a learned potential, on slabs that it relaxed and DFT didn't gives K3PO4 (Pnma) a mean surface energy of the equilibrium shape, from slabs that a learned potential relaxed and DFT didn't of 0.43 J/m², a share of the equilibrium shape on its main form of face, from slabs that a learned potential relaxed and DFT didn't of 51 %, a flatness of the equilibrium shape, from slabs that a learned potential relaxed and DFT didn't of 1.02, an elongation of the equilibrium shape, from slabs that a learned potential relaxed and DFT didn't of 1.15 and a sphericity of the equilibrium shape, from slabs that a learned potential relaxed and DFT didn't of 0.87.

a learned potential, on slabs that it relaxed and DFT didn't gives Zr6TaIn3C6Bi2 (P-3m1) (face: (0 1 7)) a mean surface energy of the equilibrium shape, from slabs that a learned potential relaxed and DFT didn't of 0.59 J/m², a share of the equilibrium shape on its main form of face, from slabs that a learned potential relaxed and DFT didn't of 71 %, a flatness of the equilibrium shape, from slabs that a learned potential relaxed and DFT didn't of 5.29, an elongation of the equilibrium shape, from slabs that a learned potential relaxed and DFT didn't of 1, a sphericity of the equilibrium shape, from slabs that a learned potential relaxed and DFT didn't of 0.58 and a share of the equilibrium shape on {017}, from slabs that a learned potential relaxed and DFT didn't of 24 %.

a learned potential, on slabs that it relaxed and DFT didn't predicts that Mn2C (I4/m) has a mean surface energy of the equilibrium shape, from slabs that a learned potential relaxed and DFT didn't of 1.49 J/m², a share of the equilibrium shape on its main form of face, from slabs that a learned potential relaxed and DFT didn't of 44 %, a flatness of the equilibrium shape, from slabs that a learned potential relaxed and DFT didn't of 1, an elongation of the equilibrium shape, from slabs that a learned potential relaxed and DFT didn't of 1.04 and a sphericity of the equilibrium shape, from slabs that a learned potential relaxed and DFT didn't of 0.93.

a learned potential, on slabs that it relaxed and DFT didn't predicts that VCoAs (Pnma) has a mean surface energy of the equilibrium shape, from slabs that a learned potential relaxed and DFT didn't of 2.06 J/m², a share of the equilibrium shape on its main form of face, from slabs that a learned potential relaxed and DFT didn't of 33 %, a flatness of the equilibrium shape, from slabs that a learned potential relaxed and DFT didn't of 1.04, an elongation of the equilibrium shape, from slabs that a learned potential relaxed and DFT didn't of 1.06 and a sphericity of the equilibrium shape, from slabs that a learned potential relaxed and DFT didn't of 0.95.

a learned potential, on slabs that it relaxed and DFT didn't gives ScC8 (P6/mmm) a mean surface energy of the equilibrium shape, from slabs that a learned potential relaxed and DFT didn't of 1.30 J/m², a share of the equilibrium shape on its main form of face, from slabs that a learned potential relaxed and DFT didn't of 31 %, a flatness of the equilibrium shape, from slabs that a learned potential relaxed and DFT didn't of 2.01, an elongation of the equilibrium shape, from slabs that a learned potential relaxed and DFT didn't of 1 and a sphericity of the equilibrium shape, from slabs that a learned potential relaxed and DFT didn't of 0.88.

a learned potential, on slabs that it relaxed and DFT didn't gives MnIrTe4 (P-3m1) a mean surface energy of the equilibrium shape, from slabs that a learned potential relaxed and DFT didn't of 0.56 J/m², a share of the equilibrium shape on its main form of face, from slabs that a learned potential relaxed and DFT didn't of 40 %, a flatness of the equilibrium shape, from slabs that a learned potential relaxed and DFT didn't of 2.14, an elongation of the equilibrium shape, from slabs that a learned potential relaxed and DFT didn't of 1 and a sphericity of the equilibrium shape, from slabs that a learned potential relaxed and DFT didn't of 0.84.

a learned potential, on slabs that it relaxed and DFT didn't predicts that NaCo3Se3 (P63/m) has a mean surface energy of the equilibrium shape, from slabs that a learned potential relaxed and DFT didn't of 0.41 J/m², a share of the equilibrium shape on its main form of face, from slabs that a learned potential relaxed and DFT didn't of 46 %, a flatness of the equilibrium shape, from slabs that a learned potential relaxed and DFT didn't of 1, an elongation of the equilibrium shape, from slabs that a learned potential relaxed and DFT didn't of 2.13 and a sphericity of the equilibrium shape, from slabs that a learned potential relaxed and DFT didn't of 0.89.

a learned potential, on slabs that it relaxed and DFT didn't gives NaIn3P2Te2 (P-4m2) (face: (0 0 1)) a mean surface energy of the equilibrium shape, from slabs that a learned potential relaxed and DFT didn't of 0.43 J/m², a share of the equilibrium shape on its main form of face, from slabs that a learned potential relaxed and DFT didn't of 53 %, a flatness of the equilibrium shape, from slabs that a learned potential relaxed and DFT didn't of 2.42, an elongation of the equilibrium shape, from slabs that a learned potential relaxed and DFT didn't of 1, a sphericity of the equilibrium shape, from slabs that a learned potential relaxed and DFT didn't of 0.81 and a share of the equilibrium shape on {001}, from slabs that a learned potential relaxed and DFT didn't of 53 %.